When CsCdI2Br (space group C2) is calculated with PBE+SOC (remark: doubtful), the orientationally averaged effective hole mass (harmonic average) is 1.855 mₑ.